Formula  Space group  System  Theory  Remark  Result
amorphous oxide with a metal composition of In:Ga:Zn = 2:3:1  -  Ga atom (bonded to 4 O; 3.89 Å from the defect) at an O vacancy (charge +2; the missing O was bonded to 2 In, 1 Ga and 1 Zn; nearest metals In at 2.3 Å, Zn at 2.3 Å, In at 2.9 Å, Ga at 2.9 Å and Ga at 3.4 Å)  r2SCAN  such values missed their lab check; a learned potential made the glass  ⁷¹Ga quadrupolar coupling constant C_Q -16.6 MHz; η_Q 0.26
interstitial O near the polar-face SiO2/4H-SiC interfaces, model 3  -  0.3 Å into the 4H-SiC from interface 1, the Si face, (0001), of 4H-SiC against SiO2, bonded to 2 Si at charge 0, bonded to 2 Si at charge -2  HSE06  one site in one model; the defect moves or rebonds away from this site; its depth differs with its charge; this method missed its lab check  (0/-2) charge transition level above the VBM of 4H-SiC 1.61 eV; 0/-2 transition level below the CBM of 4H-SiC 1.52 eV; (0/-2) charge transition level above the VBM of amorphous SiO2 4.22 eV; trap level (0/-2) below E_C of a-SiO2 3.25 eV
Rh(C2H4)2Cp adsorbed on Rh(211) precovered with 7.9 O per nm²  -  1.78 nm² cell  rev-vdW-DF2  -  shortest Rh-Rh bond length at the adsorbate/surface interface 2.80 Å; minimum bond length from adsorbed-species carbon to surface rhodium 2.11 Å; longest intra-adsorbate Rh-C bond length 2.19 Å; longest C-C bond length in the adsorbate 1.49 Å
outward diffusion of boron at the Al-terminated γ-TiAl(110) surface  -  indices of the four-atom cell, 1.5 B atoms/nm², from its most stable site 2.15 to 5 Å deep to that up to 2.15 Å deep  BEEF-vdW + harmonic transition-state theory on rescaled rev-vdW-DF2 geometries and vibrations  not checked against measurements; a whole plane shifted sideways, so it may depend on the slab's size  common logarithm of the first-order rate constant (s⁻¹) at 200 °C -7.7; common logarithm of the first-order rate constant (s⁻¹) at 300 °C -4.0; common logarithm of the first-order rate constant (s⁻¹) at 400 °C -1.4
pristine Ru(0001) slab  -  gain peak (mostly the C-C stretch of CH3 bonded to C) in the infrared difference spectrum (after less before, reacting groups only, field normal to the surface, 20 cm-1 line width) of the step Cu(acac)2 → Cu(acac)* + acac*, 1.0 nm² surface cell  r²SCAN+rVV10  not checked against measurements; the product may have lower forms  IR intensity gain per cell, expressed as a single line of equal peak height 20 km/mol
amorphous gallium zinc oxide with an atomic Ga:Zn ratio of 1:5  -  Ga atom (with a share of the trapped electrons; neighbours O at 1.91, 1.97 and 1.97 Å; nearest metal Zn at 2.44 Å; 1.59 Å from the defect) at an O vacancy (charge 0; the missing O was bonded to 1 Ga and 3 Zn; nearest metals Ga at 1.6 Å, Zn at 1.7 Å, Zn at 2.6 Å, Zn at 2.8 Å and Ga at 3.2 Å)  LAK on r²SCAN geometries  such values missed their lab check; a learned potential made the glass  ⁷¹Ga quadrupolar coupling constant C_Q -28.6 MHz; η_Q 0.65
α-quartz SiO2  P3221  Ge on Si's site next to interstitial O, in its lowest form at each charge  r2SCAN  not checked against measurements  (-1/0) acceptor level above the valence band 2.78 eV; pressure coefficient of the energy separation from the VBM up to the (0/-1) level -26 meV/GPa; rate of change with pressure of E_C − E_T for the (0/-1) level 119 meV/GPa
zincblende Si0.5Ge0.5  -  Cu incorporated on the Si sublattice, chemically ordered alloy, total spin moment of 1 μ_B in the 0 charge state and 0 μ_B in the -1 charge state  DD-r²SCAN  the spin is unsure; a lower electronic state was found; such values missed their lab check  vertical transition energy for radiative electron capture, initial charge state 0 0.59 eV; E_abs for hole photoemission to the valence band from q = 0 (vertical) 0.50 eV
the aqueous cleavage of the Si-O bond of Si(OH)3-OC(O)CH3 (a cluster model of deposited SiO2) by HF with H3O⁺  -  3 further explicit waters, etchant at 1 mol/L, its parts already together, associative path  ωB97M-V/SMD//B3LYP-D4  this method missed its lab check  reactant-complex free energy at 25 °C, referenced to the free reactants 23.3 kJ/mol; G(TS1) − G(separated reactants) for Si–F bond formation with H transfer at 25 °C 47.5 kJ/mol; free energy ΔG of the reaction intermediate referenced to infinitely separated reactants (adduct, 25 °C) 6.6 kJ/mol; Gibbs free energy of the product complex relative to the separated reactants at 25 °C -14.2 kJ/mol
diamond-cubic Ge  -  substitutional Pd, global-minimum configuration found for each charge state  r2SCAN  the spin is unsure  V_rel (q = -1, E_F = VBM) -0.1 Å³; Ω_rel for q = -1 with E_F at the conduction-band minimum -7.6 Å³; minimum dE_f/dε over defect orientations for biaxial tensile strain in the (001) plane, q = -1, E_F at the VBM -100 meV/%; maximum dE_f/dε over defect orientations for biaxial tensile strain in the (001) plane, q = -1, E_F at the VBM 51 meV/%; strain derivative of the defect formation energy for uniaxial stress along [110] (tensile strain positive), charge state -1, E_F at the VBM, minimum over defect orientations -95 meV/%; maximum strain derivative of the defect formation energy over orientations, uniaxial tension along [110], charge state -1, Fermi level at the VBM 25 meV/%
SiH(CH3)3 on the (110) surface of molybdenum precovered with 7.1 CH3 species per nm²  -  supercell area of 1.12 nm²  r²SCAN+rVV10//rev-vdW-DF2  the same calculation in rev-vdW-DF2 missed its lab check on clean surfaces; an adsorbed state may be short-lived; it may split as it lands  E_ads − E_ads(clean surface), positive if weaker 0.16 eV
Al(CH3)2Cl* → Al(CH3)Cl* + CH3* on CH3-precovered (7.9 nm⁻²) Al/Rh-terminated RhAl(110)  -  supercell area of 1.01 nm²  RPBE//rev-vdW-DF2  the reactant is unbound in this method, so this means little  forward barrier E_a,fwd, referenced to the adsorbed reactant 3.78 eV
the reaction SiIOCH(CH3)2* → SiOCH(CH3)2* + I* on Si-terminated C49-TiSi2(021) (axes a < c < b)  -  -  harmonic transition-state theory on RPBE//rev-vdW-DF2  the surface itself rearranges; no saddle, as the path falls straight to the products  log10 of the forward rate constant in s⁻¹ at 200 °C 10.0; log10 of the forward rate constant in s⁻¹ at 300 °C 10.5; log10 of the forward rate constant in s⁻¹ at 400 °C 10.8; log10 of the backward rate constant in site⁻¹ s⁻¹ at 300 °C and unit coverages 4.4
amorphous indium zinc oxide with an atomic In:Zn ratio of 2:1  -  random O atom, without defects  r²SCAN with half a core hole  such values missed their lab check; a learned potential made the glass  normalized first moment of the O K-edge XAS over 528–548 eV (1 eV broadening, energy axis aligned to the experimental ZnO peak, highest of 64 sites) 539.22 eV; 1σ(E_centroid) for O K-edge XAS over 64 sites 0.26 eV; centroid of the O K-edge X-ray absorption spectrum from 528 to 548 eV, broadened by 1 eV, aligned to the experimental peak of ZnO and averaged over the 4 O sites coordinated by 2 In and 1 Zn 538.54 eV; centroid of the O K-edge X-ray absorption spectrum from 528 to 548 eV, broadened by 1 eV, aligned to the experimental peak of ZnO and averaged over the 9 O sites coordinated by 2 In and 2 Zn 538.60 eV; normalized first moment of the O K-edge absorption spectrum over 528–548 eV (1 eV broadening, calibrated to the measured ZnO peak, 10-site average for O bound to 3 In) 538.33 eV; centroid of the O K-edge X-ray absorption spectrum from 528 to 548 eV, broadened by 1 eV, aligned to the experimental peak of ZnO and averaged over the 26 O sites coordinated by 3 In and 1 Zn 538.39 eV
β-Si3N4(0001) slab whose surface carries 6.0 F atoms and 6.0 NH species per nm²  -  etch step (*N)2SiF2 + Cl(g) → (*N)SiClF2 + *N• (Cl• breaking the Si-N back bond, from the Si side; once the site has reacted with 1 HF; the site also has a dative bond to *NH2), 1.50 nm² supercell  HSE06-D3(BJ)//r²SCAN+rVV10  this method missed its lab check on barriers; any barrier to the etchant's arrival is left out; other bonds change too; semilocal DFT tends to lower or remove radicals' barriers; the saddle covers only a later part of the step; the saddle covers only part of the step; the saddle may be that of another motion  reverse activation barrier, E_a,rev 0.56 eV
bixbyite In2O3  Ia-3  Se on O's site, charge +1, spin 1/2, about C1 symmetry, nucleus: In with 5 O at 2.09 to 2.24 Å and 1 Se at 2.90 Å, 2.9 Å from the atom with the most spin  HSE06  this charge is never the stable one; the sign means little, as η is near 1  quadrupolar coupling constant C_Q of ¹¹⁵In 137 MHz; quadrupolar asymmetry parameter η_Q 0.91
Au(001) top electrode / P4mm BaTiO3(001) / SrO-terminated SrRuO3(001) bottom electrode stack under short-circuit conditions  -  17 cation planes thick, ending in TiO2, cubic perovskite SrRuO3 and fcc Au strained to fit the film, abrupt single-domain model, polarized away from the top interface, reached by spontaneous reversal from the opposite polarity, planes counted from the interface that the polarization points away from  r²SCAN+rVV10  not checked against measurements  average atoms-in-molecules (AIM) charge per cation in cation layer 13 2.30 e; average atoms-in-molecules (AIM) charge per cation in cation layer 14 1.56 e; average atoms-in-molecules (AIM) charge per cation in cation layer 15 2.30 e; average atoms-in-molecules (AIM) charge per cation in cation layer 16 1.56 e; average atoms-in-molecules (AIM) charge per cation in cation layer 17 2.29 e
amorphous oxide with a metal composition of In:Ga:Zn = 2:1:3  -  Zn atom (bonded to 4 O; 2.78 Å from the defect) at an O vacancy holding one H (charge +1; as H on metal; the missing O was bonded to 3 In and 1 Zn; nearest metals In at 2.0 Å, Zn at 2.3 Å, In at 2.4 Å, In at 2.5 Å and Zn at 2.8 Å)  r2SCAN  such values missed their lab check; a learned potential made the glass  C_Q(⁶⁷Zn) 21.0 MHz; η_Q 0.47
amorphous La2Si2O7  -  reaction Si-O + HF → Si-F + H-O of one molecule with one Si-O bond, mean over 3 typical bonds  r²SCAN on r²SCAN+rVV10 geometries  the same calculation in r2SCAN+rVV10 missed its lab check on reaction energies; a learned potential made the glass; the search is unsure in glasses with a metal; many such bonds gave no path; at some sites the attacked bond doesn't fully break  energy change on reaction, starting from the free gas and the gas-free glass (negative when favoured) 0.35 eV
amorphous indium gallium oxide with an atomic In:Ga ratio of 2:1  -  In atom (bonded to 7 O at 2.10 to 2.52 Å), pristine, quenched model 4  LAK on r²SCAN geometries  such values missed their lab check, which had only other elements; a learned potential made the glass  ¹¹⁵In quadrupole coupling C_Q (eQV_zz/h) -239 MHz
gas-phase dissociation TaCl4(SMe)⁺ → TaCl4 + SMe⁺ (rearranged)  -  -  ωB97M-V//ωB97X-D3(BJ)  not checked against measurements  energy change on dissociation at 0 K 1.69 eV
rutile (TiO2)  -  Hg incorporated on the Ti sublattice, spin magnetic moments of 1 and 0 μB in charge states +1 and 0, respectively  HISS  one charge is never the lowest (negative U); depends on the cell's size; the host also self-traps holes; such barriers missed their lab check, and real ones can be far lower  hole capture barrier E_b (classical, CCD, initial charge state q = 0) 0.03 eV; E_b (Marcus), hole capture, q = 0 0.02 eV
the reaction SiBr3N(CH3)2* → N(CH3)2* + SiBr3* on Si-terminated Mo5Si3(110)  -  -  RPBE//rev-vdW-DF2  only an estimate, as no saddle converged; further bonds break past the saddle  E_TS relative to the gas-phase reactant 0.71 eV
reaction Ni(CH2CHCH2)(Cp)* → Ni(CH2CHCH)(Cp)* + H* on Ni-terminated δ-Ni2Si(100) (axes b < a < c)  -  -  harmonic transition-state theory on RPBE//rev-vdW-DF2  an adsorbate's ring lies on the surface, and has nearly left its metal  log10 of the forward rate constant in s⁻¹ at 200 °C 8.6; log10 of the forward rate constant in s⁻¹ at 300 °C 9.3; log10 of the forward rate constant in s⁻¹ at 400 °C 9.8; log10 of the backward rate constant in site⁻¹ s⁻¹ at 300 °C and unit coverages 10.2